DFT results

* SiC (P63mc), N on Si's site at the threading edge (a-type) dislocation, 4H polytype, Burgers vector 1/3⟨11-20⟩, line along [0001], glide plane (1-100), lowest core structure found, one defect per 10.1 Å of line: r2SCAN meta-GGA (remark: not checked against measurements) ε(+1/0) − E_VBM in the bulk 1.35 eV, ε(0/-1) − E_VBM in the bulk 1.81 eV